OH-terminated amorphous SiO2 (4.1 OH nm⁻²), reaction O-H* + MoO2Cl2 → O-MoO2Cl* + HCl at a full inhibitor layer of bis(dimethylamino)dimethylsilane (bound by SiMe2(NMe2)2 + H* → SiC4H12N* + C2H7N; 2.1 per nm²), less one molecule per cell,, 1.45 nm² cell / r²SCAN+rVV10 (remark: an unconfirmed saddle; one patch of a glass that a learned potential made; the reference layer relaxed to a lower form; the slab has a lower form) / Bader charge of the reacting O atom at the transition state -1.42 e / Bader charge of the reacting H atom at the transition state 0.53 e / Bader charge of the reacting Mo atom at the transition state 2.56 e / Bader charge of the reacting Cl atom at the transition state -0.62 e
hydroxylated anatase TiO2(001), with 4.7 terminal OH per nm², reaction O-H* + O-TiCl3* → (O)2TiCl2* + HCl (later ligand exchange; following O-H* + TiCl4 → O-TiCl3* + HCl; the grafted Ti is bonded to one O and one OH of the surface), 1.28 nm² cell / r²SCAN+rVV10 / Bader charge of the reacting O atom at the transition state -1.16 e / Bader charge of the reacting H atom at the transition state 0.50 e / Bader charge of the reacting Ti atom at the transition state 2.19 e / Bader charge of the reacting Cl atom at the transition state -0.54 e
disordered RuO2 layer on Ru(0001), with 3.8 OH per nm² (a model of ruthenium's native oxide), reaction O-H* + Hf(NMe2)4 → O-Hf(NMe2)3* + HNMe2 (Hf(NMe2)4 = tetrakis(dimethylamido)hafnium) at a full inhibitor layer of (dimethylamino)trimethylsilane (bound by SiMe3(NMe2) + H* → SiC3H9* + C2H7N; 2.5 per nm²), less one molecule per cell,, 1.57 nm² cell / r²SCAN+rVV10 (remark: one patch of a glass that a learned potential made) / Bader charge of the reacting O atom at the transition state -1.15 e / Bader charge of the reacting H atom at the transition state 0.54 e / Bader charge of the reacting Hf atom at the transition state 2.55 e / Bader charge of the reacting N atom at the transition state -1.19 e
O-Ru(EtCp)* on amorphous HfO2 (6.7 OH nm⁻²) formed from Ru(EtCp)2 and O-H* by EtCpH elimination, reaction Ru(EtCp)* + H2 → RuH(EtCp)* + H* (with that H on an atom that held the fragment), 1.19 nm² cell / r²SCAN+rVV10 (remark: one patch of a glass that a learned potential made; the reference surface relaxed to a lower form) / Bader charge of the reacting O atom at the transition state -1.29 e / Bader charge of the reacting Ru atom at the transition state 0.75 e
OH-terminated amorphous Al2O3 (7.2 OH nm⁻²), reaction O-[C3H9Si]* + MoF6 → O-MoF5* + [C3H9Si]F at a full inhibitor layer of (dimethylamino)trimethylsilane (bound by SiMe3(NMe2) + H* → SiC3H9* + C2H7N; 2.7 per nm²), 1.11 nm² cell / r²SCAN+rVV10 (remark: one patch of a glass that a learned potential made; the slab has a lower form) / Bader charge of the reacting O atom at the transition state -1.35 e / Bader charge of the reacting Si atom at the transition state 3.00 e / Bader charge of the reacting Mo atom at the transition state 3.14 e / Bader charge of the reacting F atom at the transition state -0.72 e
amorphous Si3N4 with 4.3×10¹⁴ cm⁻² NH2 and 4.3×10¹⁴ cm⁻² NH, reaction [C4H7O2]* + Ru(tmm)(CO)3 → [C4H7O2]Ru(tmm)(CO)2* + CO (Ru(tmm)(CO)3 = tricarbonyl(trimethylenemethane)ruthenium) at a full inhibitor layer of butanoic acid (bound by nPrCOOH + NH2* → C4H7O2* + NH3; 4.3 per nm²), less one molecule per cell,, 1.16 nm² cell / r²SCAN+rVV10 (remark: an unconfirmed saddle; one patch of a glass that a learned potential made; the slab has a lower form) / Bader charge of the reacting O atom at the transition state -1.25 e / Bader charge of the reacting Ru atom at the transition state 0.87 e / Bader charge of the reacting C atom at the transition state 1.15 e
hydroxylated wurtzite ZnO(0001), with 5.6 bridging OH per nm², reaction O-H* + ZrCp(NMe2)3 → O-Zr(C5H5)(NMe2)2* + HNMe2 (first ligand exchange), 1.08 nm² cell / r²SCAN+rVV10 (remark: other bonds change too; the polar slab has an unscreened field) / Bader charge of the reacting O atom at the transition state -1.27 e / Bader charge of the reacting H atom at the transition state 0.57 e / Bader charge of the reacting Zr atom at the transition state 2.43 e / Bader charge of the reacting N atom at the transition state -1.21 e
OH-terminated amorphous Ta2O5 (4.7 OH nm⁻²), reaction O-H* + Ru(tmm)(CO)3 → O-Ru(CO)3(tmm·H)* (Ru(tmm)(CO)3 = tricarbonyl(trimethylenemethane)ruthenium) at a full inhibitor layer of (dimethylamino)trimethylsilane (bound by SiMe3(NMe2) + H* → SiC3H9* + C2H7N; 3.9 per nm²), less one molecule per cell,, 1.27 nm² cell / r²SCAN+rVV10 (remark: one patch of a glass that a learned potential made; the slab has a lower form) / Bader charge of the reacting O atom at the transition state -1.14 e / Bader charge of the reacting H atom at the transition state 0.24 e / Bader charge of the reacting Ru atom at the transition state 0.97 e / Bader charge of the reacting C atom at the transition state -0.19 e
OH-terminated amorphous InGaZnO4 (6.9 OH nm⁻²), reaction Hf(NMe2)4 → Hf(NMe2)3* + NMe2* (Hf(NMe2)4 = tetrakis(dimethylamido)hafnium), 1.16 nm² cell / r²SCAN+rVV10 (remark: crowded by its periodic images; one patch of a glass that a learned potential made; the saddle may be that of another motion; the slab has a lower form) / Bader charge of the reacting O atom at the transition state -1.29 e / Bader charge of the reacting Ga atom at the transition state 1.92 e / Bader charge of the reacting Hf atom at the transition state 2.53 e / Bader charge of the reacting N atom at the transition state -1.26 e
Mo(110) (clean surface), reaction [C4H9O3P]H* + HfCl4 → [C4H9O3P]HfCl3* + HCl at a full inhibitor layer of butylphosphonic acid (bound by BuPO3H2 → PC4H10O3* + ½ H2; 5.9 per nm²), less one molecule per cell,, 1.54 nm² cell / r²SCAN+rVV10 (remark: the reference layer relaxed to a lower form) / Bader charge of the reacting O atom at the transition state -1.46 e / Bader charge of the reacting H atom at the transition state 0.47 e / Bader charge of the reacting Hf atom at the transition state 2.45 e / Bader charge of the reacting Cl atom at the transition state -0.45 e